Simulation summary

When a sheet of CdCl2 (two layers, parallel, Cl over Cd) is calculated with PBE+D3(BJ), the interlayer binding energy of the bilayer is 0.181 J/m².